amorphous In-Ga-O with In:Ga = 1:5, Ga atom (bonded to 4 O and 1 H; to 5 O without the defect; 2.02 Å from the defect) at an O vacancy holding two H (charge +2; as one H on metal and a hydroxyl; the missing O was bonded to 3 Ga; nearest metals Ga at 1.8 Å, Ga at 2.1 Å, Ga at 2.1 Å, Ga at 3.1 Å and Ga at 3.6 Å)
functional: DFT-r2SCAN
remark: such values missed their lab check; a learned potential made the glass
NQCC C_Q for Ga-71: -28.6 MHz
EFG tensor asymmetry: 0.47